Simulation summary

| Crystal | System | Functional | Remark | Diffusion barrier for 10 Å of travel starting at the global-minimum site [eV] |
|---|---|---|---|---|
| single interstitial Ir atom in a-Ta2O5 | q = 0, mean over supercells | DD-PBE0 on r²SCAN geometries | not checked against measurements; a learned potential made the glass | 1.46 |
| extra Ni atom in borosilicate glass with four B to 15 Si | q = 0, mean over supercells | HSE06 on r²SCAN geometries | not checked against measurements; the glass is a bond-switching model | 1.15 |
| single Ni impurity in OSG (SiCOH) with a CH3/Si ratio of 1 | q = 0, mean over supercells | r²SCAN | not checked against measurements; the glass is a bond-switching model | 1.34 |
| interstitial metal atom, Mn, in a-SiN:H with hydrogen concentration of 20 at.% | q = 0, mean over supercells | r²SCAN+rVV10 on r²SCAN geometries | not checked against measurements; the glass is a bond-switching model; a lower path may be missing; the guest binds to a flaw of the glass in some cells | 2.59 |